{"compound": "ordered In1.5Ga0.5O3", "space_group": "#148", "method": "AMSET without the carriers' screening of phonons (r²SCAN's bands fitted to HSE06's, with spin-orbit coupling)", "μe (AMSET, 900 K) [cm2/V·s]": 27, "peak n-type thermoelectric power factor S²σ at 900 K from AMSET [μW/(cm K²)]": 2.9, "AMSET thermopower at n = 10¹⁹ cm⁻³ and T = 900 K [uV/K]": -238, "peak n-type ZT at 900 K with an assumed lattice thermal conductivity": 0.21, "AMSET-calculated n-type mobility at 900 K along the axis with the second-highest mobility [cm2/V·s]": 27, "electron POP scattering rate at 900 K (undoped crystal) [per ps]": 254.5}